DFT results

product complex for the gas-phase ligand-exchange reaction B(CH3)3 + BH3 → BH(CH3)2 + BH2CH3, singlet
functional: ωB97X-D3(BJ)
B-C bond distance (bond that forms during the reaction): 1.58 Å
B-C MBO (bond formed on reaction): 1.20